C4GePb4Sn (space group I-4, #82); r2SCAN meta-GGA; elastic stiffness constant C44: 70.56 GPa; Hill-averaged Poisson ratio: 0.236; polycrystalline longitudinal sound velocity: 4.218 km/s; polycrystalline shear wave velocity: 2.481 km/s; θD from elastic constants: 300.5 K
FK3Se (space group Pm-3m, #221); r2SCAN meta-GGA; elastic stiffness constant C44: 12.34 GPa; Hill-averaged Poisson ratio: 0.242; polycrystalline longitudinal sound velocity: 4.223 km/s; polycrystalline shear wave velocity: 2.464 km/s; θD from elastic constants: 273.0 K